Calculated properties

Q: What does r²SCAN+rVV10 give for SiO2 (space group P6/mmm)?
A: The hole self-trapping energy is 0.37 eV and the depth of the self-trapped hole's level is 1.61 eV.

Task: estimate the r²SCAN+rVV10 result for tetragonal LaDyO₂Cl₂ (space group P4mm).
Answer: hole self-trapping energy 0.56 eV, depth of the self-trapped hole's level 1.57 eV and hole hopping barrier 0.21 eV

Q: What does DFT (r2SCAN) give for triclinic K₅Tl(CN₂)₃ (space group P1)?
A: The hole self-trapping energy is 0.51 eV and the depth of the self-trapped hole's level is 1.26 eV.

Q: What does DFT (r2SCAN) give for Rb2TiO2(OH)2 (space group C2/c)?
A: The hole self-trapping energy is 0.93 eV, the depth of the self-trapped hole's level is 2.22 eV and the depth of the level of a hole self-trapped on O is 2.22 eV.

Task: estimate the DFT (r2SCAN) result for orthorhombic beryllium silicon nitride (BeSiN₂) (space group P2₁2₁2₁).
Answer: hole self-trapping energy 0.43 eV and depth of the self-trapped hole's level 1.62 eV

Q: What does r²SCAN+rVV10 give for orthorhombic La₃InO₆ (space group Cmc2₁)?
A: The hole self-trapping energy is 0.46 eV and the depth of the self-trapped hole's level is 1.56 eV.

Task: estimate the DFT (r2SCAN) result for LiMgZnAlS4 (space group I-4).
Answer: hole self-trapping energy 0.22 eV and depth of the self-trapped hole's level 1.13 eV

Task: estimate the DFT (r2SCAN) result for monoclinic TlInF₄ (space group C2/c).
Answer: hole self-trapping energy 0.81 eV and depth of the self-trapped hole's level 2.19 eV

Task: estimate the r²SCAN+rVV10 result for Na15SrO(CN2)7(OH) (space group Cm).
Answer: hole self-trapping energy 0.85 eV and depth of the self-trapped hole's level 1.92 eV

Task: estimate the r²SCAN+rVV10 result for triclinic Sm₃Sc(HO₂)(SeO₄)₄(OH)₃·4H₂O (space group P1).
Answer: hole self-trapping energy 1.61 eV and depth of the self-trapped hole's level 3.25 eV

Task: estimate the r²SCAN+rVV10 result for rhombohedral gallium trichloride (GaCl₃) (space group R3̄).
Answer: hole self-trapping energy 0.87 eV and depth of the self-trapped hole's level 2.73 eV

Q: What does DFT (r2SCAN) give for CsSbF6 (space group R-3)?
A: The hole self-trapping energy is 1.60 eV and the depth of the self-trapped hole's level is 4.32 eV.

Q: What does DFT (r2SCAN) give for beta-HfB₂O₅?
A: The hole self-trapping energy is 0.72 eV and the depth of the self-trapped hole's level is 1.89 eV.

Task: estimate the r²SCAN+rVV10 result for tetragonal Rb₆Mg₅Br₂Cl₁₄ (space group I4mm).
Answer: hole self-trapping energy 0.27 eV and depth of the self-trapped hole's level 1.45 eV

Task: estimate the r²SCAN+rVV10 result for triclinic Li₇MgSi₈O₇N₉ (space group P1).
Answer: hole self-trapping energy 1.08 eV and depth of the self-trapped hole's level 2.14 eV

Q: What does DFT (r2SCAN) give for rhombohedral Ac₄Be₃O₉ (space group R32)?
A: The hole self-trapping energy is 1.39 eV, the depth of the self-trapped hole's level is 2.15 eV and the depth of the level of a hole self-trapped on O is 2.15 eV.

Task: estimate the DFT (r2SCAN) result for orthorhombic Cs₃ReO₅ (space group Cmcm).
Answer: hole self-trapping energy 1.28 eV and depth of the self-trapped hole's level 2.80 eV

Q: What does r²SCAN+rVV10 give for soda niter (sodium nitrate)?
A: The hole self-trapping energy is 0.96 eV and the depth of the self-trapped hole's level is 2.06 eV.

Q: What does DFT (r2SCAN) give for hexagonal ErGaO₃ (space group P6₃cm)?
A: The hole self-trapping energy is 0.97 eV and the depth of the self-trapped hole's level is 2.38 eV.

Q: What does DFT (r2SCAN) give for rutile ZnF2 (space group P42/mnm)?
A: The hole self-trapping energy is 0.94 eV and the depth of the self-trapped hole's level is 2.52 eV.

Q: What does DFT (r2SCAN) give for hexagonal strontium oxide (SrO) (space group P6₃/mmc)?
A: The hole self-trapping energy is 0.22 eV and the depth of the self-trapped hole's level is 1.01 eV.

Task: estimate the DFT (r2SCAN) result for ε-bismuth(III) oxide.
Answer: hole self-trapping energy 0.24 eV and depth of the self-trapped hole's level 0.92 eV

Q: What does DFT (r2SCAN) give for monoclinic Na₂Ba₄(O₂)₅ (space group C2/m)?
A: The hole self-trapping energy is 1.08 eV and the depth of the self-trapped hole's level is 2.54 eV.

Task: estimate the DFT (r2SCAN) result for trigonal NaAgGeF₆ (space group P321).
Answer: hole self-trapping energy 1.45 eV and depth of the self-trapped hole's level 3.04 eV